At the DFT (r2SCAN) level, Li₉NS₃ (space group Pm3̄m) shows a rigidity modulus of 42.9 GPa, an elastic modulus of 100 GPa, a ν of 0.17, a ρ of 1.74 g/cc, a bulk modulus under hydrostatic loading of 50.0 GPa and a universal elastic anisotropy (AU) of 0.10.
At the DFT (r2SCAN) level, BaCu₃Se₃ (barium copper selenide) (space group Pm3̄n) shows a rigidity modulus of 7.1 GPa, an elastic modulus of 20.6 GPa, a ν of 0.45, a ρ of 6.03 g/cc, a bulk modulus under hydrostatic loading of 65.6 GPa and a universal elastic anisotropy (AU) of 0.41.
According to DFT (r2SCAN), the Ca-Rh-Ga-Sn compound Ca₂Rh₂GaSn₃ (space group Cm) has a rigidity modulus of 37.8 GPa, an elastic modulus of 96.9 GPa, a ν of 0.28, a ρ of 6.91 g/cc, a bulk modulus under hydrostatic loading of 71.4 GPa and a universal elastic anisotropy (AU) of 0.87.
According to DFT (r2SCAN), Ba₂Pd₆ZnB (barium palladium zinc boride) (space group R3̄m) has a rigidity modulus of 29.0 GPa, an elastic modulus of 78.6 GPa, a ν of 0.35, a ρ of 8.44 g/cc, a bulk modulus under hydrostatic loading of 89.1 GPa and a universal elastic anisotropy (AU) of 0.39.
At the DFT (r2SCAN) level, HfZrBiP (hafnium zirconium bismuth phosphide) (space group P6̄m2) shows a rigidity modulus of 68.5 GPa, an elastic modulus of 172 GPa, a ν of 0.25, a ρ of 9.78 g/cc, a bulk modulus under hydrostatic loading of 116 GPa and a universal elastic anisotropy (AU) of 0.60.
At the r²SCAN+U level, CaYMn₂O₆ (calcium yttrium manganese oxide) (space group Pmc2₁) shows a rigidity modulus of 76.0 GPa, an elastic modulus of 201 GPa, a ν of 0.32, a ρ of 5.14 g/cc, a bulk modulus under hydrostatic loading of 185 GPa and a universal elastic anisotropy (AU) of 0.44.
According to DFT (r2SCAN), Cu₄(NH₃)(CN₂)₂ (space group P6₃mc) has a rigidity modulus of 16.2 GPa, an elastic modulus of 43.3 GPa, a ν of 0.34, a ρ of 3.90 g/cc, a bulk modulus under hydrostatic loading of 44.0 GPa and a universal elastic anisotropy (AU) of 0.64.
According to r²SCAN+rVV10, PdGeSeS₂ (space group C2/m) has a rigidity modulus of 13.1 GPa, an elastic modulus of 34.1 GPa, a ν of 0.30, a ρ of 4.77 g/cc, a bulk modulus under hydrostatic loading of 23.2 GPa and a universal elastic anisotropy (AU) of 5.4.
According to DFT (r2SCAN), TiMo₃As₄ (titanium molybdenum arsenide) (space group Pm) has a rigidity modulus of 86.4 GPa, an elastic modulus of 219 GPa, a ν of 0.27, a ρ of 8.00 g/cc, a bulk modulus under hydrostatic loading of 156 GPa and a universal elastic anisotropy (AU) of 0.74.
At the DFT (r2SCAN) level, SrCuMn₂Se₄ (strontium copper manganese selenide) (space group Cmcm) shows a rigidity modulus of 14.6 GPa, an elastic modulus of 40.4 GPa, a ν of 0.39, a ρ of 5.50 g/cc, a bulk modulus under hydrostatic loading of 58.4 GPa and a universal elastic anisotropy (AU) of 4.1.
In experiments on Li2In2SiSe6 (Cc), the density is 4.489 g/cm³ (monoclinic, from X-ray cell). According to r²SCAN+rVV10, Li₂In₂SiSe₆ (space group Cc) has a rigidity modulus of 16.8 GPa, an elastic modulus of 42.1 GPa, a ν of 0.25, a ρ of 4.47 g/cc, a bulk modulus under hydrostatic loading of 27.9 GPa and a universal elastic anisotropy (AU) of 0.30.
At the DFT (r2SCAN) level, Nb₂O₃ (niobium sesquioxide) (space group R3̄) shows a rigidity modulus of 70.6 GPa, an elastic modulus of 184 GPa, a ν of 0.30, a ρ of 5.69 g/cc, a bulk modulus under hydrostatic loading of 155 GPa and a universal elastic anisotropy (AU) of 0.81.